{"formula": "Be5STe4", "sg": "Imm2", "xc": "evGW@r2SCAN", "computed Eg^dir [eV]": 2.770}
{"formula": "Cs4MgCdGe2", "sg": "C2/m", "case": "on the lattice of Cs4MgCdPb2", "xc": "r2SCAN meta-GGA", "bulk modulus B0 [GPa]": 6}
{"formula": "Ta4ZnPbC2", "sg": "P-6m2, hexagonal", "xc": "r2SCAN meta-GGA", "computed band gap [eV]": 0.0}
{"formula": "ordered PbZnS0.5Te1.5", "sg": "R3m, rhombohedral", "xc": "r2SCAN meta-GGA", "ρ [g/cm^3]": 5.928, "avg. NN distance rNN [Å]": 2.707, "unit-cell parameter a [Å]": 4.198, "unit-cell edge length c [Å]": 52.85, "⟨d⟩ from the Pb site to its 4 NNs [Å]": 3.149}